First-principles data

[r2SCAN meta-GGA] Ca3Cd8 in Immm: formation energy = -0.31 eV per atom
[HSE06 hybrid DFT] CdIn2SiP4 in I-42m, No. 121: formation energy = -0.30 eV per atom
[r2SCAN meta-GGA] AuSbTeO6 in C2, No. 5: formation energy = -0.91 eV per atom
[r2SCAN meta-GGA] AgPt2Se4 (silver platinum selenide) in P2/m, No. 10: formation energy = -0.37 eV per atom
[r2SCAN meta-GGA] strontium iron arsenide (SrFe2As2) in I4/mmm, No. 139: formation energy = -0.64 eV per atom
[r2SCAN meta-GGA] ordered Sr0.2Ca0.8O in I4/m, No. 87: formation energy = -3.15 eV per atom
[r2SCAN+rVV10] AgCdZnAlS4 in I-4, No. 82: formation energy = -0.88 eV per atom
[r2SCAN meta-GGA] silver metagermanate (Ag2GeO3) in I4/m, No. 87: formation energy = -0.92 eV per atom
[r2SCAN meta-GGA] intermetallic Fe2Co in P-3m1, No. 164: formation energy = -0.16 eV per atom
[r2SCAN meta-GGA] Y6Pd30Bi4H in P-6m2, no spin: formation energy = -0.62 eV per atom
[r2SCAN meta-GGA] PtGe3O8 in P2, No. 3: formation energy = -1.48 eV per atom
[r2SCAN meta-GGA] Sr2Th3Si3C in P63/mcm, No. 193: formation energy = -0.52 eV per atom
[r2SCAN meta-GGA] Na3SbO in P1, No. 1: formation energy = -1.05 eV per atom
[r2SCAN meta-GGA] Ti2W2Au2C3 (titanium tungsten gold carbide) in P-3m1, No. 164: formation energy = -0.42 eV per atom
[r2SCAN meta-GGA] Ti3GeO8 in P-4m2, No. 115: formation energy = -2.92 eV per atom
[r2SCAN+D4] tungsten(IV) telluride (WTe2) in P-62c, No. 190: formation energy = -0.07 eV per atom; vs experimental value: WTe2 (Pmn21): formation enthalpy = -38 kJ/mol (single crystal, 298.15 K, fluorine combustion calorimetry)
[r2SCAN+rVV10] K5Pa4Ir12Si12 (potassium protactinium iridium silicide) in Cmmm, No. 65: formation energy = -0.77 eV per atom
[r2SCAN meta-GGA] Mn4Co4Rh4SnSb3 in P4mm, No. 99: formation energy = -0.35 eV per atom
[r2SCAN meta-GGA] V2Si4O13 in P1, No. 1: formation energy = -2.79 eV per atom
[r2SCAN meta-GGA] YCo2P2 in I4/mmm: formation energy = -1.03 eV per atom
[r2SCAN meta-GGA] RbSbO2 in C2/c, No. 15: formation energy = -1.63 eV per atom
[r2SCAN+rVV10] Sb4Te3 in R-3m, No. 166: formation energy = -0.09 eV per atom
[r2SCAN+rVV10] RhSiSe3 in R-3, No. 148: formation energy = -0.50 eV per atom
[r2SCAN meta-GGA] Pr8RhV4O20(AsO4)3 in I-42m, No. 121: formation energy = -2.80 eV per atom
[r2SCAN+rVV10] CsSbTeSe in R3m, No. 160: formation energy = -0.70 eV per atom
[HSE06 hybrid DFT] MgSc2O4 (magnesium scandium oxide) in Fd-3m, No. 227: formation energy = -3.43 eV per atom
[r2SCAN meta-GGA] Hg3Ti6N4 (mercury titanium nitride) in P63/mmc, No. 194: formation energy = -1.28 eV per atom
[r2SCAN meta-GGA] Y2MgSiO6 in P21/c, No. 14: formation energy = -3.46 eV per atom
[r2SCAN meta-GGA] intermetallic SrIrAl4 in Pmma, No. 51: formation energy = -0.62 eV per atom
[HSE06 hybrid DFT] CuGaCl4 (copper gallium chloride) in I-4, No. 82: formation energy = -1.09 eV per atom
[r2SCAN meta-GGA] BaSc8As4Se6 in P21/m, No. 11: formation energy = -1.86 eV per atom
[r2SCAN+U] Cs8Fe8SnGe15O48 in P1, No. 1: formation energy = -1.90 eV per atom